DFT results

Q: What does r²SCAN+rVV10 give for Ag2GaNbO2(AsO4)2 (Pna21)?
A: The shear modulus is 38 GPa and the Young modulus is 95 GPa.

Task: estimate the r²SCAN result for a (1 0 3) slab of NiZnAl4 (P4/mmm) (spin-unpolarized).
Answer: surface energy 0.96 J/m²

Q: What does r²SCAN give for a (11-20) slab of MgBeMn2Ga3AlMo3O16 (P3m1)?
A: The valence band maximum below the vacuum level is 4.98 eV.

Task: estimate the r²SCAN result for perovskite ErGaO3.
Answer: high-frequency relative permittivity used in polaron modelling 4.15 and static relative permittivity εs entering the polaron model 18.4